DFT results

At the PBEsol level, Al3P2Sb (space group Imm2) shows a mean atomic volume of 23.0 Å^3/atom.
At the MACE-MPA-0 (machine-learned potential) level, TiPdSi (space group P-62m) shows a mean atomic volume of 14.9 Å^3/atom.